First-principles data

When AgCs2S3TaTe [#9] is calculated with HSE06, the calculated band gap is 2.94 eV.
We ran r²SCAN on Hg4N7Zr8 [#164] and found that its calculated band gap is 0.00 eV.
We ran RPBE on a (100) slab of Bi3O11Pd3 [#201] and found that its RPBE adsorption energy of Cl is 0.28 eV.
When Cs2Ir5O10 [C2/m] is calculated with r²SCAN (remark: the magnetic order is undecided), the maximum local moment m_max is 0.28 μ_B, the saturation magnetization is 0.00 T, the magnitude of the spin polarisation P at the Fermi energy is 0.00 % and the energy of the lowest non-ferromagnetic order relative to the ferromagnetic state is -1 meV per magnetic atom.
We ran r²SCAN on interstitial B in Y8Ru3Pd21 [Fm-3m] and found that its binding energy for single-B insertion is 2.36 eV, its relaxation volume of one B interstitial is 0.1 Å3 and its change in total cell magnetisation on addition of one boron atom is 2.57 μ_B.
We ran HSE06 on CuAlSi2As4 [I-4] and found that its formation energy per atom is -0.25 eV per atom.
When Cs2AgAsTe4 [Fddd] is calculated with r2SCAN+rVV10, the D_calc is 5.14 g/cc, the energy relative to competing phases is 77 meV atom⁻¹ and the E_coh is 2.76 eV per atom.
When chalcopyrite As2MgSi [#122] is calculated with r²SCAN, the formation energy per atom is -0.42 eV per atom.
We ran r²SCAN on InNi3S2Sn [#166] and found that its D_calc is 7.01 g/cc, its energy relative to competing phases is -3 meV atom⁻¹, its E_coh is 4.09 eV per atom and its electronic DOS g(EF) is 0.43 per eV per atom.
We ran r²SCAN on NbPbTiW [#139] and found that its atomic volume is 19.9 Å³/atom.
We ran r²SCAN on a (10-1) slab of Mg15N24PbSb8 [#1] (remark: may be polar) and found that its surface energy is 1.03 J m-2.
We ran HSE06 on BeN2Si [#115] and found that its calculated band gap is 4.71 eV.
When Y3MgONSe3 [P21/m] is calculated with r2SCAN+rVV10, the D_calc is 5.09 g/cc, the energy relative to competing phases is 57 meV atom⁻¹ and the E_coh is 5.70 eV per atom.
When As2Cs4Mg3S2 [#66] is calculated with HSE06+D3, the formation energy per atom is -1.12 eV per atom.
When Be2PdRu [#51] is calculated with GGA-PBEsol, the modulus of rigidity is 103 GPa and the Young's modulus is 267 GPa.
When F8SrY2 [#12] is calculated with r2SCAN0, the calculated direct band gap is 10.76 eV, the D_calc is 4.83 g/cc and the energy relative to competing phases is 24 meV atom⁻¹.
We ran r²SCAN on As2Co2Tl [#139] and found that its atomic volume is 19.1 Å³/atom.
We ran r²SCAN on a (032) slab of Ag2GeHgS4 [#7] (remark: perhaps lowered by a distortion) and found that its surface energy is 0.27 J m-2.
When F6MgSn [#148] is calculated with r2SCAN+rVV10, the electron density-of-states effective mass is 0.66 mₑ, the hole DOS mass is 21.06 mₑ, the electron effective mass in the lightest direction is 0.64 mₑ, the heaviest principal electron mass is 0.69 mₑ, the abs(Ec↑ − Ec↓) is 0.00 eV and the minimum splitting between the top two valence bands near the VBM is 0.00 eV.
When CsTa3MoSi8N16 [Pmm2] is calculated with r²SCAN, the atomic volume is 13.2 Å³/atom.
We ran r²SCAN on CaCu15Ga15Te32Zn [#1] and found that its D_calc is 5.77 g/cc, its energy relative to competing phases is 25 meV atom⁻¹ and its E_coh is 3.15 eV per atom.
We ran r²SCAN on the (102) surface of defect chalcopyrite HgGa2S4 [I-4] and found that its surface energy is 0.52 J m-2.
When BInPd8 [#156] is calculated with r²SCAN, the bulk elastic modulus is 171 GPa.
We ran r2SCAN+rVV10 on a (211) slab of AlKTe2 [#122] and found that its surface energy is 0.43 J m-2.
We ran r2SCAN+rVV10 on C8RbTe [#12] and found that its net magnetization is 0.00 μB per atom.
We ran HSE06 on SV [#194] and found that its calculated direct band gap is 2.71 eV.
We ran r²SCAN on Mg4NiO5 [#43] and found that its maximum local moment m_max is 1.61 μ_B, its saturation magnetization is 0.00 T and its energy of the lowest non-ferromagnetic order relative to the ferromagnetic state is -73 meV per magnetic atom.
When PtTe8 [#148] is calculated with r2SCAN+rVV10, the calculated band gap is 0.00 eV.
We ran r²SCAN on Rh6ZnAl5 [Immm] and found that its formation energy per atom is -1.09 eV per atom.
Experiment gives NbP (β, I41md) a density of 6.54 g/cm³ (X-ray). We ran r²SCAN on NbP [#187] and found that its D_calc is 6.42 g/cc, its energy relative to competing phases is 11 meV atom⁻¹, its E_coh is 6.01 eV per atom and its electronic DOS g(EF) is 0.19 per eV per atom.
We ran HSE06 on O6Sn2Zr [#162] and found that its formation energy per atom is -2.22 eV per atom.
We ran r2SCAN+rVV10 on Ba2Bi3La2 [#198] and found that its atomic volume is 37.9 Å³/atom.